Calculated properties

According to DD-PBE0 on HSE06 geometries, a Mg–Ta defect pair (Mg_Hf–Ta_Hf) in o-HfO2 (No. 29) (defect charge -2, electron spin 1/2, point symmetry ~C1) (remark: the electron may be partly the host's own) has a summed spin population Σρ(Hf) of 0.07 electrons, a summed spin population Σρ(Mg) of 0.00 electrons, a summed spin population Σρ(O) of 0.24 electrons and a summed spin population Σρ(Ta) of 0.70 electrons.
According to HSE06, a N–Si defect pair (N_O–Si_Hf) in ZrHfO4 (No. 7) (polar orthorhombic phase, alternating Hf/Zr (001) layers, charge state 0, S = 1/2, O site coordinated by 2 Hf and 1 Zr (average distance 2.11 Å), approximately C1 symmetry) (remark: this charge is never the stable one) has a summed spin population Σρ(Hf) of 0.00 electrons, a summed spin population Σρ(N) of 0.85 electrons, a summed spin population Σρ(O) of 0.17 electrons, a summed spin population Σρ(Si) of -0.01 electrons and a summed spin population Σρ(Zr) of -0.01 electrons.